Computed values

Q: What does GGA-PBEsol give for a neutral Zr vacancy in vacancy-ordered double perovskite Cs2ZrCl6 (36-atom cell)?
A: The calculated HOMO-LUMO energy gap ΔE_HL is 0.905 eV.

Task: estimate the BEEF-vdW result for MgAu3Zn4 (C2/m).
Answer: density of states N(E) averaged over approximately E_F ± 0.2 eV 0.233 states/eV per atom

Task: estimate the HSE06 hybrid DFT result for an Al dopant on a Ni site (site 1 of 2) in CoPt3Ni2Si6 (P4mm, #99) (1 in 8).
Answer: density of states N(E) averaged over approximately E_F ± 0.4 eV 0.207 states/eV per atom

Q: What does r2SCAN meta-GGA give for TaNiSi(100) (Pnma, #62) (12.3 Å film)?
A: The density of states N(E) averaged over approximately E_F ± 0.2 eV is 0.767 states/eV per atom.

Task: estimate the TASK result for an isolated sheet of HfTiPt2Se8 (C2, #5) (2 layers) (remark: doubtful: the k-points may have missed a band edge, or a crossing of bands).
Answer: electron affinity χ 4.65 eV

Task: estimate the rev-vdW-DF2 result for NbAs (I41md, #109).
Answer: calculated HOMO-LUMO energy gap ΔE_HL 0.000 eV

Task: estimate the optPBE-vdW result for a Sb dopant on a Pd site in δ-Pd2Al3 (1 in 12).
Answer: density of states N(E) averaged over approximately E_F ± 0.4 eV 0.248 states/eV per atom

Q: What does GGA-PBEsol give for a N dopant on an O site (site 8 of 8) in HfNbTi2O8 (Pmm2, #25) (1 in 16)?
A: The ΔE_sub is 3.04 eV.